Ba2In in Pnma by DFT (PBEsol) => near-Fermi-level density of states (DOS, window half-width ≈ 0.4 eV) 1.094 states/eV per atom
FeSn2 in I4/mcm, Re substituting for Fe, 1 in 8 by hybrid DFT (HSE06) (remark: not the ground state) => near-Fermi-level density of states (DOS, window half-width ≈ 0.4 eV) 0.317 states/eV per atom, spin polarisation in the vicinity of the Fermi level 5.89 %, total magnetic moment per cell 18.2 Bohr magnetons, max. atomic spin moment ms 3.045 Bohr magnetons
MgY2ScC in P4/mmm, Cd on the Sc site, 1 in every 6 substituted by hybrid DFT (HSE06) => near-Fermi-level density of states (DOS, window half-width ≈ 0.4 eV) 0.606 states/eV per atom
BaLaPd2Sb2 in P-3m1 by HSE12s (remark: doubtful) => near-Fermi-level density of states (DOS, window half-width ≈ 0.4 eV) 0.291 states/eV per atom